First-principles data

| Formula | Symmetry | System | Functional | Remark | Net p spin on the atom (in its PAW sphere) [electrons] |
|---|---|---|---|---|---|
| α-quartz SiO2 | P3221 | arsenic–fluorine defect pair (As_{Si}–F_{O}), charge -1, spin 1/2, about C1 symmetry, nucleus: O with 2 Si at 1.60 to 1.61 Å, 3.45 Å from the atom with the most spin | DFT-HSE06 | this charge is never the stable one | 0.003 |
| monoclinic HfO2 | P21/c | N on O's site next to N on O's site, charge +1, spin 1/2, on the O site with 3 Hf at a mean 2.08 Å and the O site with 3 Hf at a mean 2.08 Å, about C1 symmetry, nucleus: N with 1 N at 1.36 Å and 2 Hf at 2.10 to 2.19 Å, part of the defect and with the most spin | DFT-HSE06 | - | 0.394 |
| HfZrO4 | Pc | Cu on Hf's site, polar orthorhombic phase, Hf and Zr in alternate (001) planes, charge -1, spin 1, about C1 symmetry, nucleus: O with 2 Zr at 2.07 to 2.17 Å and 1 Hf at 2.15 Å, 2.44 Å from the atom with the most spin | DFT-HSE06 | - | 0.037 |
| orthorhombic Si2N2O | Cmc21 | copper dopant on a silicon site (Cu_{Si}), charge +1, spin 2, about C1 symmetry, nucleus: N with 2 Si at 1.74 to 1.75 Å and 1 Cu at 1.97 Å, 1.97 Å from the atom with the most spin | DFT-HSE06 | - | 0.578 |
| alpha-Al2O3 | R-3c | Sb on Al's site, charge -3, spin 1/2, about C1 symmetry, nucleus: O with 4 Al at 1.82 to 2.00 Å, 3.0 Å from the atom with the most spin | DFT-HSE06 | this charge is never the stable one | 0.033 |
| InGaZnO4 | P2/m | N on O's site next to N on O's site, Ga and Zn ordered in rows, charge +3, spin 1/2, on the O site with 2 Ga and 2 Zn at a mean 1.99 Å and the O site with 1 Ga and 3 In at a mean 2.15 Å, about Cs symmetry, nucleus: N with 1 N at 1.18 Å and 1 Ga at 1.98 Å, part of the defect, 1.18 Å from the atom with the most spin | DFT-HSE06 | - | 0.169 |
| 4H-SiC | P63mc | boron–oxygen defect pair (B_{C}–O_{i}), 4H polytype, charge 0, spin 1/2, on the hexagonal site of C, about Cs symmetry, nucleus: O with 1 B at 1.40 Å and 2 Si at 1.63 to 1.85 Å, part of the defect, 1.4 Å from the atom with the most spin | DFT-HSE06 | this charge is never the stable one | 0.063 |
| monoclinic ZrO2 | P21/c | As on Zr's site, charge -2, spin 1/2, about C1 symmetry, nucleus: O with 2 Zr at 1.97 to 1.98 Å, 2.61 Å from the atom with the most spin | DFT-HSE06 | this charge is never the stable one | 0.021 |
| bixbyite Y2O3 | - | vacant oxygen site (Va_{O}), charge -1, spin 1/2, about C1 symmetry, nucleus: O with 4 Y at 2.24 to 2.30 Å, 4.32 Å from the atom with the most spin | DFT-HSE06 | - | 0.007 |
| wurtzite ZnO | P63mc | vacancy of Zn, charge 0, spin 1, about Cs symmetry, nucleus: O with 3 Zn at 1.89 to 1.90 Å, 3.52 Å from the atom with the most spin | DFT-HSE06 | - | 0.032 |
| MgO | - | vacancy–vacancy defect pair (Va_{O}–Va_{O}), charge +1, spin 1/2, about D2h symmetry, nucleus: O with 6 Mg at 2.05 to 2.12 Å, 2.09 Å from the atom with the most spin, mean of 4 alike | DFT-HSE06 | - | 0.007 |
| wurtzite GaN | P63mc | Co on Ga's site, charge -1, spin 3/2, about C3v symmetry, nucleus: N with 3 Ga at 1.91 Å and 1 Co at 2.03 Å, 2.03 Å from the atom with the most spin, mean of 4 alike | DFT-HSE06 | - | 0.031 |
| beta-Ga2O3 | C2/m | fluorine–nitrogen defect pair (F_{O}–N_{O}), charge +1, spin 1/2, on the O site with 3 Ga at a mean 1.91 Å and the O site with 3 Ga at a mean 1.87 Å, about C1 symmetry, nucleus: O with 3 Ga at 1.84 to 1.97 Å, 2.69 Å from the atom with the most spin | DFT-HSE06 | - | 0.043 |
| bixbyite In2O3 | Ia-3 | Mg on In's site, charge +1, spin 1, on the In site with 6 O at a mean 2.19 Å, about C1 symmetry, nucleus: O with 1 Mg at 2.20 Å and 2 In at 2.20 to 2.30 Å, with the most spin | DFT-HSE06 | a lower, rearranged state exists | 0.644 |
| rutile GeO2 | P42/mnm | F on O's site next to a vacancy of Ge, charge -2, spin 1/2, about Cs symmetry, nucleus: O with 3 Ge at 1.87 to 1.92 Å, 2.65 Å from the atom with the most spin, mean of 2 alike | DFT-HSE06 | - | 0.015 |
| rutile SnO2 | - | nitrogen dopant on an oxygen site (N_{O}), charge +3, spin 1, about C1 symmetry, nucleus: O with 3 Sn at 2.06 to 2.15 Å, 2.7 Å from the atom with the most spin | DFT-HSE06 | this charge is never the stable one | 0.044 |